First-principles data

r2SCAN+rVV10 run on tin monoxide (space group Pmn2₁, No. 31) finished: exfoliation energy = 22.4 meV/Å², exfoliation energy without the dispersion term = 7.9 meV/Å²
r2SCAN run on CaNi10P6 (space group Pnma) finished: magnetic moment = 0.0 μB per atom
r2SCAN run on Sc2Hf3N5 (space group C2/m) finished: volume = 11 Å³ per atom
r2SCAN run on Co1 Te31 Zr32 (space group Cm, No. 8) (remark: the magnetic order is undecided) finished: largest atomic moment = 1.39 μB, magnetisation = 0.00 T, size of the spin polarisation at Fermi level = 13 %, lead of parallel spins over the best other order = 1 meV per magnetic atom
r2SCAN+rVV10 run on BaIrGa3 (space group I4mm) finished: bulk modulus = 70 GPa
r2SCAN run on Ni3 Sr1 (space group P6₃/mmc, No. 194) finished: formation energy = 0.0 eV per atom
r2SCAN run on O3 Sr1 (space group Aea2, No. 41) finished: depth of the self-trapped hole's level = 2.12 eV, hole self-trapping energy = 0.865 eV
r2SCAN run on C3 Ti5 V1 (space group C2/m, No. 12) finished: volume = 13 Å³ per atom
HSE06 run on InNbO3 (space group Fd-3m) finished: formation energy = -2.1 eV per atom
r2SCAN run on Ba3La2O6 (space group P-3m1) finished: density = 6.13 g/cm³, energy above competing phases = 12 meV/atom
r2SCAN run on Cu1 Ir1 La1 (space group Pnma, No. 62) finished: formation energy = -0.4 eV per atom
r2SCAN run on Ba4 Ir2 O9 (space group P321, No. 150) finished: shear modulus = 34 GPa, Young's modulus = 90 GPa
r2SCAN run on B1 Ru3 Zr1 (space group Pm3̄m, No. 221) finished: density = 9.74 g/cm³, energy above competing phases = 8 meV/atom, cohesive energy = 6.65 eV/atom, states at Fermi level = 0.42 per eV per atom
HSE06 run on ordered Ga₀.₂₅Al₀.₇₅Sb (space group I4̄2m, No. 121) finished: calculated band gap = 1.4 eV
the study of adsorption in HSE06 (starting from r2SCAN's structures) run on O4 Y2 (space group C2/m, No. 12), (111̄) slab finished: adsorption energy of OH by HSE06 = 1.54 eV
r2SCAN run on Ge1 Os3 (space group P4/mmm, No. 123) finished: formation energy = 0.3 eV per atom